Simulation summary

[r2SCAN on PBEsol geometries] Mo (Im-3m), randomly placed Al atoms on Mo sites, 6.0 per 100 lattice sites: estimated relative weight of Mo states in the Fermi-level PDOS = 100 %, estimated relative weight of Al states in the Fermi-level PDOS = 0.0 %